Computed values

We ran MACE-MPA-0 (machine-learned potential) on AlCr2B2 in Cmmm, no. 65 and found that its energy of formation is -0.47 eV per atom. When GaZn2Ag8 in C2/m, no. 12 is calculated with HSE06 (remark: doubtful: it includes the strain energy of another functional's geometry), the energy of formation is -0.03 eV per atom. When Zr2Si in P-62m is calculated with r2SCAN, the energy of formation is -0.78 eV per atom. Experimentally, Zr2Si (tetragonal, I4/mcm) has a formation enthalpy of -208.5 kJ/mol. We ran r2SCAN on ordered Fe2CuAl1.5Ga1.5 in I4/mmm, no. 139 (remark: doubtful: it includes the strain energy of another functional's geometry) and found that its energy of formation is -0.05 eV per atom. We ran r2SCAN on ordered Sr0.5Ca0.5IrIn4 in Pmm2, no. 25 and found that its energy of formation is -0.47 eV per atom. We ran r2SCAN+SOC on ordered Hf2Te0.25Se0.25S0.5 in Imm2, no. 44 (remark: doubtful: it includes the strain energy of another functional's geometry) and found that its energy of formation is -0.92 eV per atom. We ran SCAN on Ru4Ca4BC3 in I4mm, no. 107 (remark: doubtful: it includes the strain energy of another functional's geometry) and found that its energy of formation is -0.07 eV per atom. We ran r2SCAN on beta-Mn-type Al2Mo3C and found that its energy of formation is -0.23 eV per atom. When V2Ti2Ta3C7 in R-3m, no. 166 is calculated with r2SCAN-L (remark: doubtful: it includes the strain energy of another functional's geometry), the energy of formation is -0.74 eV per atom. When ordered Hf0.5Ti1.5Ga in Pmc21, no. 26 is calculated with r2SCAN+SOC (remark: doubtful: it includes the strain energy of another functional's geometry), the energy of formation is -0.39 eV per atom. We ran SevenNet-0 (machine-learned potential) on Tl2SeSO4F2 in Pm, no. 6 and found that its energy of formation is -1.29 eV per atom. We ran PET-MAD-S 1.6 (machine-learned potential) on Sn8Cu2AuPd3 in Pm, no. 6 and found that its energy of formation is -0.22 eV per atom.